Simulation summary

amorphous In-Ga-Zn-O (In:Ga:Zn = 1:4:1), O atom (bonded to 2 Ga and 2 Zn; 2.87 Å from the defect) at an O vacancy (charge +2; the missing O was bonded to 1 Ga and 2 Zn; nearest metals Ga at 2.2 Å, Zn at 2.4 Å, Zn at 2.6 Å, Ga at 3.2 Å and Ga at 3.5 Å) / r²SCAN (remark: not checked against measurements; a learned potential made the glass; includes a lasting rearrangement of the glass; without the cell's charged background, about 0.2 eV higher per unit of positive charge; with the core hole its sign may differ) / initial-state O 1s binding-energy shift (relative to its element's mean in the defect-free film) 0.58 eV / initial-state O 1s binding-energy shift (relative to the same atom without the defect) 0.30 eV
gas-phase reaction Cu(nacnac)(PF3) → Cu(nacnac) + PF3, nacnac: N,N'-dimethyl-2,4-pentanediiminato / a collision-limit estimate on r2SCAN-D4//PBE0-D3(BJ) (remark: not checked against measurements) / log10 of an upper bound on the high-pressure rate constant in s⁻¹ (200 °C) 1.5
hydroxylated anatase TiO2(001), with 4.7 terminal OH per nm², recoil ejection of OH from the surface, kick along the outward normal to the group OH as a whole, which has 1 O-Ti bond to the surface and whose O lies 0.75 Å below the highest atom, 1.28 nm² cell at 0 K / r2SCAN molecular dynamics (remark: not checked against measurements) / outward kinetic energy left to the OH once it has escaped (estimated after a recoil of 5.724 eV) 0.13 eV / outward kinetic energy left to the OH once it has escaped (estimated after a recoil of 7.563 eV) 2.14 eV
chlorine incorporated in place of oxygen in an amorphous In-Zn-O network (In-to-Zn ratio of 1 to 5), O site, first coordination shell in the undefected structure: 3 In at 2.04, 2.08, 2.13 Å / HSE06 (remark: a learned potential made the glass; not checked against measurements; one site in one model; the ion has left its site, so it's more like an interstitial near a neutral vacancy) / transition level below conduction band (+1/-1) -0.46 eV
V_O near the orthorhombic Hf0.5Zr0.5O2(100)/amorphous SiO2 interface, 0.6 Å into the amorphous SiO2 from interface 1, total charge +2, reaction: H in the O vacancy + H on a nearby anion → the vacancy + H2 / HSE06 (remark: one path at one site in one model; more than one step, with one saddle converged; not checked against measurements) / forward barrier 2.23 eV
free-standing Hf0.5Zr0.5O2 slab (parent phase: polar orthorhombic Pca21, orientation: (100), cation layers: 6), c as the polar axis, Hf layers alternating with Zr layers, each surface carrying 1 adsorbed NH3 per 26 Å² / HSE06 on r2SCAN+rVV10 geometries (remark: not checked against measurements; the bare film is only metastable; sensitive to the arrangement of H) / change in ionisation energy from the bare film (from the bulk band edge, mean of both faces) -1.19 eV
In diffusion along the coincidence interface of Rh(111) with O-terminated α-quartz SiO2(0001), 13:4 coincidence cell, rotation angle 13.9°, SiO2 strained by -1.5% and -1.5% / RPBE (remark: the same calculation in r2SCAN missed its lab check; an idealized interface; metastable, as the host can rebuild around the defect) / segregation energy from its most stable site in bulk Rh (negative if bound) -1.45 eV
the reaction SiHOC(CH3)(CHC(CH3)(O))* → SiOC(CH3)(CHC(CH3)(O))* + H* on Co/Si-terminated CoSi2(110) / r2SCAN+rVV10//rev-vdW-DF2 (remark: not checked against measurements) / reaction energy (each species adsorbed separately) 0.31 eV